{"compound": "NiAs-type MnSe", "system": "+2% (0001) biaxial strain", "method": "LDA", "frequency of the lowest Γ-point optical mode (negative values denote imaginary frequencies) [1/cm]": 98.44}